Task: estimate the DFT (r2SCAN) result for monoclinic Ca<sub>2</sub>ZrNbN<sub>4</sub> (P2/m).
Answer: resistivity × MFP, worst axis 21.0 ×10⁻¹⁶ Ω m²

Q: What does DFT (r2SCAN) give for Na2Te2O7 (Imma)?
A: The avg. Bader charge (Na) is 0.90 e, the avg. Bader charge (Te) is 3.47 e and the avg. Bader charge (O) is -1.25 e.

Q: What does DFT (r2SCAN) give for trigonal Pd<sub>3</sub>CuAg<sub>2</sub> (P-3m1)?
A: The Re ε<sub>r</sub> at 633 nm wavelength is -7.6 and the ε″(633 nm) is 17.

Task: estimate the DFT (r2SCAN) result for triclinic sodium orthostannate (P-1).
Answer: average Bader volume of Na 9.1 Å3, average Bader volume of Sn 14.7 Å3 and average Bader volume of O 20.4 Å3

Task: estimate the DFT (r2SCAN) result for orthorhombic Zr<sub>3</sub>MnRh<sub>2</sub> (Cmmm).
Answer: μ<sub>0M</sub> 0.26 T and spin polarization at E<sub>F</sub> -10 %

Q: What does r2SCAN+U give for triclinic ZnV<sub>2</sub>O<sub>4</sub> (P1)?
A: The single-crystal elastic constant C24 is -14.3 GPa, the single-crystal elastic constant C25 is 1.6 GPa, the single-crystal elastic constant C26 is 2.2 GPa, the single-crystal elastic constant C34 is -0.3 GPa, the single-crystal elastic constant C35 is -1.4 GPa and the single-crystal elastic constant C36 is -1.1 GPa.

Q: What does r2SCAN shifted to the HSE06 gap give for orthorhombic ordered K<sub>0.25</sub>Na<sub>0.75</sub>F (Cmmm)?
A: The direct absorption onset at α = 1 μm⁻¹ is 8.28 eV, the calculated offset of the absorption onset above the band gap is 0.06 eV, the direct absorption onset at α = 10 μm⁻¹ is 8.81 eV, the 589 nm absorption coefficient due to k-conserving transitions is 0.00 per μm and the ideal solar cell efficiency for a 0.5 μm thick absorber with direct absorption only is 0.0 %.

Task: estimate the r2SCAN+rVV10 result for rhombohedral RbGdTeSe (R3m).
Answer: E(VB) − E(VB−1) in the spin channel of the valence-band maximum 0.00 eV

Task: estimate the DFT (r2SCAN) result for cubic Ti<sub>4</sub>Pt<sub>2</sub>O (Fd-3m).
Answer: average Bader volume of Ti 10.1 Å3, average Bader volume of Pt 24.5 Å3 and average Bader volume of O 10.5 Å3

Task: estimate the DFT (r2SCAN) result for CaNi2B (P6222).
Answer: R(450 nm) 53 %, R(550 nm) 58 %, R(633 nm) 60 % and R(650 nm) 61 %

Task: estimate the DFT (r2SCAN) result for monoclinic CuAl<sub>5</sub>Se<sub>8</sub> (C2).
Answer: n-type DOS effective mass 0.29 mₑ, effective density of states in the conduction band at 300 K 3.9e+18 cm⁻³, energy separation to the next conduction band 0.19 eV, m<sub>h</sub>* 1.7 mₑ, hole density-of-states effective mass 3.8 mₑ and hole effective density of states (Nv) at 300 K 1.9e+20 cm⁻³

Q: What does DFT (r2SCAN) give for CeCu2Sn2 (#129)?
A: The average Bader volume of Ce is 22.8 Å3, the average Bader volume of Cu is 16.7 Å3 and the average Bader volume of Sn is 24.7 Å3.